DFT results

Q: What does r2SCAN+SOC give for conduction-band electrons in Sr2InGaS5 in Cmc2_1?
A: The S (900 K, doping 1e+18 cm⁻³) is -610 μV K⁻¹, the S (900 K, doping 1e+19 cm⁻³) is -413 μV K⁻¹, the S (900 K, doping 1e+20 cm⁻³) is -226 μV K⁻¹ and the S (900 K, doping 1e+21 cm⁻³) is -86 μV K⁻¹.

Q: What does r2SCAN+SOC give for holes in TiSn7O16 in Immm?
A: The S (900 K, doping 1e+18 cm⁻³) is 694 μV K⁻¹, the S (900 K, doping 1e+19 cm⁻³) is 496 μV K⁻¹, the S (900 K, doping 1e+20 cm⁻³) is 300 μV K⁻¹ and the S (900 K, doping 1e+21 cm⁻³) is 118 μV K⁻¹.

Q: What does HSE06+SOC give for conduction-band electrons in LaAgTiO4 in P4/nmm?
A: The S (900 K, doping 1e+18 cm⁻³) is -593 μV K⁻¹, the S (900 K, doping 1e+19 cm⁻³) is -395 μV K⁻¹ and the S (900 K, doping 1e+20 cm⁻³) is -200 μV K⁻¹.

Task: estimate the r2SCAN+SOC result for conduction-band electrons in chalcopyrite BeSiAs2 in I-42d.
Answer: S (900 K, doping 1e+18 cm⁻³) -652 μV K⁻¹, S (900 K, doping 1e+19 cm⁻³) -457 μV K⁻¹, S (900 K, doping 1e+20 cm⁻³) -265 μV K⁻¹ and S (900 K, doping 1e+21 cm⁻³) -109 μV K⁻¹

Task: estimate the HSE06+SOC result for conduction-band electrons in Pb2B2O5 in P1.
Answer: S (900 K, doping 1e+18 cm⁻³) -678 μV K⁻¹, S (900 K, doping 1e+19 cm⁻³) -480 μV K⁻¹, S (900 K, doping 1e+20 cm⁻³) -284 μV K⁻¹ and S (900 K, doping 1e+21 cm⁻³) -98 μV K⁻¹

Q: What does HSE06+SOC give for holes in AgAlSiO4 in I-4 (remark: The holes are so heavy that they may hop rather than move in bands, which the calculation assumes)?
A: The S (900 K, doping 1e+18 cm⁻³) is 854 μV K⁻¹, the S (900 K, doping 1e+19 cm⁻³) is 656 μV K⁻¹, the S (900 K, doping 1e+20 cm⁻³) is 457 μV K⁻¹ and the S (900 K, doping 1e+21 cm⁻³) is 256 μV K⁻¹.

Task: estimate the r2SCAN+SOC result for holes in Cs2NaBiCl6 in Fm-3m.
Answer: S (900 K, doping 1e+18 cm⁻³) 775 μV K⁻¹, S (900 K, doping 1e+19 cm⁻³) 577 μV K⁻¹, S (900 K, doping 1e+20 cm⁻³) 378 μV K⁻¹ and S (900 K, doping 1e+21 cm⁻³) 171 μV K⁻¹

Q: What does HSE06+SOC give for holes in LiSrAs in Pnma?
A: The S (900 K, doping 1e+18 cm⁻³) is 596 μV K⁻¹, the S (900 K, doping 1e+19 cm⁻³) is 400 μV K⁻¹, the S (900 K, doping 1e+20 cm⁻³) is 218 μV K⁻¹ and the S (900 K, doping 1e+21 cm⁻³) is 91 μV K⁻¹.

Task: estimate the HSE06+SOC result for conduction-band electrons in 2H-molybdenum sulfoselenide.
Answer: S (900 K, doping 1e+18 cm⁻³) -759 μV K⁻¹, S (900 K, doping 1e+19 cm⁻³) -563 μV K⁻¹, S (900 K, doping 1e+20 cm⁻³) -366 μV K⁻¹ and S (900 K, doping 1e+21 cm⁻³) -178 μV K⁻¹

Q: What does HSE06+SOC give for conduction-band electrons in Mg2SnGeP4 in I-4?
A: The S (900 K, doping 1e+18 cm⁻³) is -708 μV K⁻¹, the S (900 K, doping 1e+19 cm⁻³) is -510 μV K⁻¹, the S (900 K, doping 1e+20 cm⁻³) is -317 μV K⁻¹ and the S (900 K, doping 1e+21 cm⁻³) is -151 μV K⁻¹.

Q: What does HSE06+SOC give for conduction-band electrons in Na5CuO2S in P4/mmm?
A: The S (900 K, doping 1e+18 cm⁻³) is -603 μV K⁻¹, the S (900 K, doping 1e+19 cm⁻³) is -407 μV K⁻¹, the S (900 K, doping 1e+20 cm⁻³) is -227 μV K⁻¹ and the S (900 K, doping 1e+21 cm⁻³) is -116 μV K⁻¹.

Q: What does r2SCAN+SOC give for holes in Ba6Te2Se3S in C2/m?
A: The S (900 K, doping 1e+18 cm⁻³) is 662 μV K⁻¹, the S (900 K, doping 1e+19 cm⁻³) is 465 μV K⁻¹, the S (900 K, doping 1e+20 cm⁻³) is 274 μV K⁻¹ and the S (900 K, doping 1e+21 cm⁻³) is 116 μV K⁻¹.

Task: estimate the r2SCAN+SOC result for holes in sodium zinc orthosilicate (Na2ZnSiO4) in Pc (remark: The holes are so heavy that they may hop rather than move in bands, which the calculation assumes).
Answer: S (900 K, doping 1e+18 cm⁻³) 861 μV K⁻¹, S (900 K, doping 1e+19 cm⁻³) 662 μV K⁻¹, S (900 K, doping 1e+20 cm⁻³) 464 μV K⁻¹ and S (900 K, doping 1e+21 cm⁻³) 266 μV K⁻¹

Q: What does r2SCAN+SOC give for holes in Sr2TiO3F2 in P4/nmm?
A: The S (900 K, doping 1e+18 cm⁻³) is 690 μV K⁻¹, the S (900 K, doping 1e+19 cm⁻³) is 491 μV K⁻¹, the S (900 K, doping 1e+20 cm⁻³) is 293 μV K⁻¹ and the S (900 K, doping 1e+21 cm⁻³) is 102 μV K⁻¹.

Q: What does r2SCAN+SOC give for conduction-band electrons in Ba2Ca2BiPO in I4mm (remark: The undoped crystal's own electrons and holes change the coefficient by 10 μV/K or more up to 10¹⁸ per cm³ at 300 K, up to 10¹⁹ at 600 K and up to 10¹⁹ at 900 K, and the second set's often at heavier doping and lower temperature too. Those values hang on the gap, and on giving electrons and holes the same relaxation time. r2SCAN usually makes a gap too narrow. HSE06 gives these bands a gap of 0.37 eV)?
A: The S (900 K, doping 1e+18 cm⁻³) is -18 μV K⁻¹, the S (900 K, doping 1e+19 cm⁻³) is -106 μV K⁻¹ and the S (900 K, doping 1e+20 cm⁻³) is -133 μV K⁻¹.

Task: estimate the r2SCAN+SOC result for conduction-band electrons in SrTiSi2O7 in Cmcm.
Answer: S (900 K, doping 1e+18 cm⁻³) -806 μV K⁻¹, S (900 K, doping 1e+19 cm⁻³) -608 μV K⁻¹, S (900 K, doping 1e+20 cm⁻³) -409 μV K⁻¹ and S (900 K, doping 1e+21 cm⁻³) -207 μV K⁻¹

Q: What does HSE06+SOC give for holes in CaRh2O4 in Fd-3m?
A: The S (900 K, doping 1e+18 cm⁻³) is 842 μV K⁻¹, the S (900 K, doping 1e+19 cm⁻³) is 644 μV K⁻¹, the S (900 K, doping 1e+20 cm⁻³) is 446 μV K⁻¹ and the S (900 K, doping 1e+21 cm⁻³) is 249 μV K⁻¹.

Task: estimate the HSE06+SOC result for conduction-band electrons in YAgSe2 in P2_12_12_1.
Answer: S (900 K, doping 1e+18 cm⁻³) -696 μV K⁻¹, S (900 K, doping 1e+19 cm⁻³) -498 μV K⁻¹, S (900 K, doping 1e+20 cm⁻³) -302 μV K⁻¹ and S (900 K, doping 1e+21 cm⁻³) -129 μV K⁻¹

Task: estimate the HSE06+SOC result for conduction-band electrons in Cd2GeP4 in Pnma.
Answer: S (900 K, doping 1e+18 cm⁻³) -645 μV K⁻¹, S (900 K, doping 1e+19 cm⁻³) -449 μV K⁻¹, S (900 K, doping 1e+20 cm⁻³) -254 μV K⁻¹ and S (900 K, doping 1e+21 cm⁻³) -83 μV K⁻¹

Task: estimate the HSE06+SOC result for holes in Ag2Zn3F8 in C2/m (remark: The holes are so heavy that they may hop rather than move in bands, which the calculation assumes).
Answer: S (900 K, doping 1e+18 cm⁻³) 854 μV K⁻¹, S (900 K, doping 1e+19 cm⁻³) 656 μV K⁻¹, S (900 K, doping 1e+20 cm⁻³) 457 μV K⁻¹ and S (900 K, doping 1e+21 cm⁻³) 258 μV K⁻¹

Q: What does r2SCAN+SOC give for conduction-band electrons in BaAl4Sb2O12 in I4/m?
A: The S (900 K, doping 1e+18 cm⁻³) is -539 μV K⁻¹, the S (900 K, doping 1e+19 cm⁻³) is -342 μV K⁻¹ and the S (900 K, doping 1e+20 cm⁻³) is -160 μV K⁻¹.

Task: estimate the HSE06+SOC result for conduction-band electrons in K2Ba3Cu2Sb2S10 in C2/m.
Answer: S (900 K, doping 1e+18 cm⁻³) -680 μV K⁻¹, S (900 K, doping 1e+19 cm⁻³) -482 μV K⁻¹, S (900 K, doping 1e+20 cm⁻³) -286 μV K⁻¹ and S (900 K, doping 1e+21 cm⁻³) -107 μV K⁻¹

Task: estimate the HSE06+SOC result for conduction-band electrons in 21R-carborundum.
Answer: S (900 K, doping 1e+19 cm⁻³) -439 μV K⁻¹, S (900 K, doping 1e+20 cm⁻³) -243 μV K⁻¹ and S (900 K, doping 1e+21 cm⁻³) -87 μV K⁻¹

Task: estimate the HSE06+SOC result for conduction-band electrons in KSrAsO4·8H2O in I4_1md.
Answer: S (900 K, doping 1e+18 cm⁻³) -556 μV K⁻¹, S (900 K, doping 1e+19 cm⁻³) -360 μV K⁻¹ and S (900 K, doping 1e+20 cm⁻³) -174 μV K⁻¹